Calculated properties

hexagonal La2O3, hydrogen–zirconium defect pair (H_{i}–Zr_{La}), charge +2, on the O site with 4 La at 2.37 to 2.45 Å, atom: Zr with 5 O at 2.03 to 2.14 Å and 1 H at 2.51 Å, part of the defect
functional: HSE06 ΔSCF on r2SCAN geometries
remark: such values missed their lab check, which had only other elements
Zr 3d BE shift referenced to the zirconium-on-lanthanum defect with charge +1: -0.09 eV

orthorhombic Hf0.5Zr0.5O2(100) on amorphous SiO2, Zr atom (bonded to 6 O at 2.09 to 2.44 Å and 1 Cl at 2.45 Å; bonded to the added Cl; 1.8 Å into the orthorhombic Hf0.5Zr0.5O2 from the interface) at an O vacancy with added Cl (charge -1; 0.6 Å into the orthorhombic Hf0.5Zr0.5O2 from the interface) in a stack
functional: r2SCAN ΔSCF on HSE06 geometries
remark: atoms' shifts narrowly missed their lab check; one small model of the interface; the alloy is an ordered stand-in
Zr 3d BE shift with respect to the mean line of pristine o-Hf0.5Zr0.5O2: -2.34 eV

cubic Y2O3, vacancy–zirconium defect pair (V_{O}–Zr_{Y}), charge -1, on the Y site with 6 O at 2.25 to 2.33 Å, atom: Zr with 5 O at 2.09 to 2.39 Å, part of the defect
functional: r2SCAN ΔSCF
remark: such values missed their lab check, which had only other elements; the ground state's spin is unsure; less sure, as charge may have moved towards the hole
Zr 3d BE shift referenced to the zirconium-on-yttrium defect with charge +1: -2.50 eV
final-state contribution to the Zr 3d core-level shift relative to Zr on the Y site in charge state +1: -0.98 eV

Hf0.5Zr0.5O2/SiO2/Si(001), Zr atom (bonded to 6 O at 1.98 to 2.30 Å; 2.4 Å from the defect's centre; 3.2 Å into the amorphous Hf0.5Zr0.5O2 from the SiO2/Hf0.5Zr0.5O2 interface nearest the channel's lower face) at an O vacancy (charge +2; 0.9 Å into the amorphous Hf0.5Zr0.5O2 from the SiO2/Hf0.5Zr0.5O2 interface nearest the channel's lower face) in a stack
functional: r2SCAN ΔSCF on HSE06 geometries
remark: atoms' shifts narrowly missed their lab check; one small model of the interface; includes a wider rearrangement of the stack; atoms move off their sites; without the defect, a final state kept from drawing electrons into an empty level; a final state kept from drawing electrons into an empty level
Zr 3d chemical shift relative to the same atom in the absence of the defect: -0.04 eV

sandwich of non-crystalline ZrO2 between TiN(001) slabs (oxygen content raised by 5.2 atoms per nm²), Zr atom (bonded to 5 O at 2.05 to 2.18 Å and 1 N at 2.72 Å; 2.4 Å from the defect's centre; 2.7 Å into the amorphous ZrO2 from the electrode's outer plane) at an O vacancy (1.9 Å into the amorphous ZrO2 from the electrode's outer plane) in a stack
functional: PBEsol ΔSCF on r2SCAN geometries
remark: atoms' shifts narrowly missed their lab check; one small model of the interface; a lower structure may be missing; a final state screened by an electron from the metal, up to 1 eV under the poorly screened one
Zr 3d chemical shift relative to the same atom in the absence of the defect: -0.36 eV
initial-state component of the Zr 3d CLS vs. the same atom in the defect-free cell: 0.21 eV
core-hole screening contribution to the Zr 3d shift with respect to the same atom in the absence of the defect: -0.57 eV

wurtzite AlN (P63mc), Ti on Al's site next to Zr on Al's site, charge -2, atom: Zr with 5 N at 2.09 to 2.62 Å and 1 Ti at 2.60 Å, part of the defect
functional: PBEsol ΔSCF on r2SCAN geometries
remark: such values missed their lab check, which had only other elements
Zr 3d BE shift referenced to the zirconium-on-aluminum defect with charge +1: -4.39 eV

orthorhombic Hf0.5Zr0.5O2 film between (001)-oriented tungsten electrodes, with 6.0 extra oxygen atoms per square nanometer, Zr atom (bonded to 7 O at 2.04 to 2.49 Å; 2.9 Å from the defect's centre; 2.4 Å into the orthorhombic Hf0.5Zr0.5O2 from the electrode's outer plane that the polarization points towards) at a W vacancy (in the electrode's outer plane that the polarization points towards) in a stack
functional: LAK ΔSCF on r2SCAN geometries
remark: atoms' shifts narrowly missed their lab check; one small model of the interface; the stack has a lower, rebuilt form; includes a wider rearrangement of the stack; atoms move off their sites; without the defect, a final state screened by an electron from the metal, up to 1 eV under the poorly screened one; a final state screened by an electron from the metal, up to 1 eV under the poorly screened one
Zr 3d chemical shift relative to the same atom in the absence of the defect: 0.79 eV

bixbyite In2O3 (Ia-3), Al on In's site next to Zr on In's site, charge +1, on the In site with 6 O at 2.18 Å and the In site with 6 O at 2.13 to 2.23 Å, atom: Zr with 6 O at 2.07 to 2.21 Å, part of the defect
functional: r2SCAN ΔSCF
remark: such values missed their lab check, which had only other elements
Zr 3d BE shift referenced to the zirconium-on-indium defect with charge +1: -0.02 eV
initial-state contribution to the Zr 3d core-level shift relative to substitutional Zr on the In site in charge state +1: 0.00 eV
final-state contribution to the Zr 3d core-level shift relative to Zr on the In site in charge state +1: -0.02 eV

monoclinic ZrO2 (P21/c), nitrogen–germanium defect pair (N_{O}–Ge_{Zr}), charge +1, on the O site with 3 Zr at 2.05 to 2.16 Å, atom: Zr with 6 O at 2.03 to 2.30 Å and 1 N at 2.26 Å, 2.3 Å from the defect
functional: r2SCAN ΔSCF
remark: such values missed their lab check, which had only other elements
Zr 3d core-level shift relative to the perfect crystal: 0.10 eV
initial-state component of the zirconium 3d XPS chemical shift, referenced to the defect-free host: 0.17 eV
final-state contribution to the Zr 3d core-level shift relative to the perfect crystal: -0.07 eV

orthorhombic Hf0.5Zr0.5O2 slab between the (111) surfaces of two TiN electrodes, Zr atom (bonded to 5 O at 2.17 to 2.34 Å; bonded to the added O; 2.5 Å into the orthorhombic Hf0.5Zr0.5O2 from the electrode's outer plane that the polarization points towards) at interstitial O (1.4 Å outside the electrode's outer plane that the polarization points towards) in a stack
functional: LAK ΔSCF on r2SCAN geometries
remark: atoms' shifts narrowly missed their lab check; one small model of the interface; the stack's own moments are left out; without the defect, a final state screened by an electron from the metal, up to 1 eV under the poorly screened one
Zr 3d chemical shift relative to the same atom in the absence of the defect: 0.32 eV